Calculated properties

the aqueous conversion of [HgBr(H2O)4]⁺ (distorted square pyramidal, singlet) to [HgBr(H2O)3]⁺ (tetrahedral, singlet), balanced by liquid water by ωB97M-V/SMD//B3LYP-D4 with no outer waters (remark: not checked against measurements) => standard Gibbs energy change at 25 °C 1.7 kJ/mol
Al(CH₂CHCH₂)(C₂H₅)₂ adsorbate on Ni₂Al₃(101̄1), Al-terminated by optB88-vdW//rev-vdW-DF2 (remark: the same calculation in rev-vdW-DF2 missed its lab check) => adsorption energy (negative if bound) -2.40 eV, formation energy (against Al(s), CH4(g) and H2(g)) 3.54 eV